1. SnCdTe₂ (R3̄m, #166), using the SnZnTe₂ cell parameters: PBEsol theoretical Eg 0.00 eV
2. potassium metaplumbate (K₂PbO₃) (Cmcm, #63): HSE06 theoretical Eg 2.62 eV
3. MgCd₃Zn₂S₆ (P3m1, #156), (0001) plane strained biaxially by +1%: PBE theoretical Eg 1.44 eV
4. LiLa₂RuO₆ (P2₁/c, #14), -2.25% (010) biaxial strain, out-of-plane dimension fixed: HSE06@PBE theoretical Eg 2.09 eV
5. ZrNbTa₂Si₄ (Pmmm, #47), under 6 GPa: PBEsol theoretical Eg 0.00 eV
6. Ti₅V₃Si₈ (Cmmm, #65), [001] axis strained by +3%, remaining dimensions unchanged: r2SCAN theoretical Eg 0.00 eV
7. ScCu₂InO₄ (P3̄m1, #164), (0001) plane strained biaxially by +1.5%: PBEsol theoretical Eg 0.75 eV
8. TiCu₃O₄ (P2/m, #10), under 1.5 GPa: PBEsol theoretical Eg 0.00 eV [experimental value: TiCu3O4 (phase not stated) at ambient pressure: optical gap = 2.15 eV ((Ahν)^1/2 plot, UV-Vis DRS Tauc plot)]
9. FeBrCl, sheet, using the CuBrCl cell parameters: PBEsol theoretical Eg 0.00 eV
10. B2 NiAl (Pm-3m), +2% uniaxial strain along [110]: WC theoretical Eg 0.00 eV [experimental value: unstrained NiAl (CsCl structure, Pm-3m): band gap = 0 eV (metallic, no gap)]
11. rhombohedral B4C (R-3m): PBEsol theoretical Eg 1.46 eV [experimental value: band gap = 2.09 eV (optical measurements)]
12. fluorite-type lead difluoride: GW (G0W0@PBE) theoretical Eg 6.47 eV [experimental value: band gap = 5.0 eV (cubic)]
13. calcium sulphate (CaSO₄) (F4̄3m, #216): revPBE theoretical Eg 5.35 eV
14. CuSr2CBr (P4mm), on the lattice of NaSr2CBr: PBEsol theoretical Eg 0.00 eV
15. Mg₂Cd₂P₂BrCl (C2, #5), +1.5% strain applied along the [010] axis: PBEsol+D3(BJ) theoretical Eg 1.65 eV
16. Ti₂V₂GeSi (P4mm, #99): PBEsol theoretical Eg 0.00 eV
17. orthorhombic perovskite scandium orthoaluminate, (001) plane strained biaxially by +2.4%: SCAN theoretical Eg 5.17 eV
18. NaLiHfMoO₆ (R3, #146): PBEsol theoretical Eg 2.24 eV
19. AuAlC₂O₆ (R3̄, #148): GW (G0W0@PBEsol) theoretical Eg 3.56 eV
20. La₂FeCoO₆ (P1̄, #2), +4.5% strain applied along the [100] axis: PBE+U theoretical Eg 0.00 eV
21. lead(II) telluride (PbTe) (P6₃/mmc, #194): GW (G0W0@PBE) theoretical Eg 1.36 eV [experimental value: PbTe (phase not stated): band gap = 0.32 eV (290 K, direct, at L point)]
22. perovskite potassium tantalum oxide: GW (G0W0@PBE) theoretical Eg 3.26 eV [experimental value: band gap = 3.6 eV (n-type)]
23. lanthanum aluminum oxide (LaAlO₃) (P3m1, #156): TPSS theoretical Eg 2.28 eV [experimental value: LaAlO3 (amorphous): band gap = 5.6 eV]
24. Ti₂N₂O (Cmc2₁, #36): r2SCAN theoretical Eg 2.46 eV
25. Si₂CGe (P3m1, #156), (0001) plane strained biaxially by -1%: GFN1-xTB (tight binding) theoretical Eg 0.00 eV
26. Y₃Si₆N₁₁ (P4bm, #100), (001) plane strained biaxially by -1.5%: PBEsol theoretical Eg 3.01 eV
27. MgZnSn₂O₆ (Cm, #8): PW91 theoretical Eg 1.62 eV
28. CdPbO2 (P4mm): HSE06@PBE theoretical Eg 2.50 eV
29. ScIn₂GaO₆ (R3, #146): revTPSS theoretical Eg 2.26 eV
30. mercury gallium sulfide (HgGa₂S₄) (Fmm2, #42): HSE06@PBE theoretical Eg 2.38 eV [experimental value: HgGa2S4 (I-4): band gap = 2.79 eV (300 K, data interpreted as indirect gap, unpolarized, optical measurements)]
31. YScAlN₃ (Amm2, #38), under 12 GPa: mBJ theoretical Eg 1.26 eV
32. cinnabar-type mercuric selenide, (0001) plane strained biaxially by +2.25%: HSEsol theoretical Eg 1.25 eV [experimental value: unstrained HgSe (F-43m): band gap = 0.0 eV (zero-gap material)]